First-principles data

Q: What does r2SCAN+rVV10 give for Cs2Zr7CI18 (space group R-3)?
A: The number of electrons in occupied 5p states per Cs atom is 6.0, the Cs 5p-band center vs. VBM (occupied states) is -9.58 eV, the number of electrons in occupied 4d states per Zr atom is 2.9, the Zr 4d-band center vs. VBM (occupied states) is -3.30 eV, the number of electrons in occupied 2p states per C atom is 3.2 and the C 2p-band center vs. VBM (occupied states) is -4.17 eV.

Q: What does DFT-r2SCAN give for orthorhombic YZn3Ga2 intermetallic (space group Immm, No. 71)?
A: The number of electrons in occupied 4d states per Y atom is 2.5, the occupied Y 4d band centre relative to EF is -2.86 eV, the number of electrons in occupied 3d states per Zn atom is 9.9, the occupied Zn 3d band centre relative to EF is -7.92 eV, the number of electrons in occupied 4s states per Ga atom is 1.4 and the occupied Ga 4s band centre relative to EF is -7.14 eV.